Computed values

Compound, Space group, Functional, Result, measured
Cd4Zn4STe7, Cm, PBE, volume 31 Å³/atom, -
alpha-quartz GeO2, P3_221, GW (G₀W₀@PBEsol), calculated band gap 5.7 eV, "band gap 6.6 eV (hexagonal, quartz type)"